First-principles data

[r2SCAN] La2GdB10O19 [C2, #5]: formation energy from the elements = -2.89 eV per atom
[HSE06] Ag2SbTeS4 [C2/c, #15]: bandgap calculated with spin–orbit coupling (SOC) = 0.00 eV
[r2SCAN] calcium zinc silicide Ca2Zn6Si3 [P-62m, #189]: formation energy from the elements = -0.33 eV per atom
[r2SCAN] intermetallic Pd2Pt8In [C2/m, #12]: unscreened Drude ħω_p = 3.65 eV, lowest principal unscreened plasma frequency = 3.29 eV, plasmonic FOM (−Re ε/Im ε) at 633 nm = 0.76, percentage of solar radiation absorbed by an opaque slab = 25 %, T_vis of a 10 nm film = 18 %, width of the hyperbolic region = 0.00 eV
[r²SCAN+U] lithium nickel fluoride LiNiF4 [C2/m, #12]: ΔE to next VB (same spin) = 0.14 eV
[HSE06] strontium cobalt hafnium oxide Sr2CoHfO6 [Fm-3m, #225]: computed band gap = 2.33 eV
[HSE06] intermetallic Rh2PtZn [Cm, #8]: computed band gap = 0.00 eV
[r2SCAN] dysprosium titanium oxide Dy2Ti2O7 [Fd-3m, #227]: principal EFG component Vzz at the Ti site = 4.46 ×10²¹ V/m², asymmetry parameter of the electric field gradient at Ti = 0.00, size of the Ti NMR quadrupolar coupling CQ = 26.7 MHz, highest nuclear quadrupole resonance frequency of titanium = 5.71 MHz
[r²SCAN+rVV10] C16H32O4 [P-1, #2]: elastic tensor component C11 = 16.7 GPa, elastic tensor component C12 = 6.7 GPa, elastic tensor component C13 = 7.0 GPa, elastic tensor component C22 = 27.0 GPa, elastic tensor component C23 = 7.1 GPa, elastic tensor component C33 = 20.3 GPa
[r2SCAN] VFe2Pd9 [P4/mmm]: spontaneous magnetization = 0.71 T, degree of spin polarisation at the Fermi energy = -4 %
[HSE06] Cs2RbK3H6 [C2/m]: computed smallest valence-to-conduction band separation at the same k-point = 3.71 eV, bandgap calculated with spin–orbit coupling (SOC) = 3.65 eV
[r²SCAN+rVV10] thallium tin selenide Tl2Sn2Se3 [C2/m, #12]: per-atom electron population of the occupied Se(4p) states = 4.5, selenium 4p band centre (filled states only, Fermi level at zero) = -3.22 eV
[r2SCAN] intermetallic NiRh3Ir3 [P6_3/m, #176]: (ρλ)_max (worst transport axis) = 15.5 ×10⁻¹⁶ Ω m², current spin polarization = -30 %
[r2SCAN] KGaP2O7 [P2_1/c, #14]: formation energy from the elements = -2.41 eV per atom
[r²SCAN+rVV10] platinum zirconium bromide PtZr6Br15 [Im-3m, #229]: mean Pt Bader volume = 29.1 Å^3, mean Zr Bader volume = 13.7 Å^3, mean Br Bader volume = 34.3 Å^3
[HSE06] rubidium magnesium cobalt bromide RbMgCo2Br8 [P-1, #2]: maximum absolute site-projected moment within Co spheres = 2.67 Bohr magnetons, maximum absolute site-projected moment within Br spheres = 0.25 Bohr magnetons
[r2SCAN] Au2In3Sn [R3m]: interband ε2 averaged over 800–2500 nm = 31
[r²SCAN shifted to the HSE06 gap] sodium actinium titanium oxide NaAcTiO4 [P4/nmm, #129]: E_onset (direct absorption, α = 1/μm) = 4.38 eV, computed absorption edge offset above Eg = 0.19 eV, E_onset (direct absorption, α = 10/μm) = 5.29 eV, direct absorption coefficient at 589 nm = 0.00 per μm, ideal PCE at 0.5 μm absorber thickness (direct transitions only) = 0.0 %
[r2SCAN] LiAcOTe [P4/nmm, #129]: formation energy from the elements = -2.52 eV per atom
[r2SCAN] titanium palladium carbide Ti2PdC [Cmcm, #63]: ε′(633 nm) = 1.3, dielectric loss factor ε″ at 633 nm wavelength = 22
[r2SCAN] potassium gold mercury oxide K6Au2HgO [C2/m, #12]: DOS at EF with SOC = 0.28 per eV per atom
[r2SCAN] Ac2BiHO [I-4m2, #119]: Fermi-level density of states = 0.035 per eV per atom
[r²SCAN+rVV10] Ce3IrI3 [I4132]: volume per atom = 34.2 A^3/atom
[r2SCAN] intermetallic Zr6Ni16Ga7 [Fm-3m, #225]: per-atom electron population of the occupied Ga(4p) states = 2.7, gallium 4p band centre (filled states only, Fermi level at zero) = -3.59 eV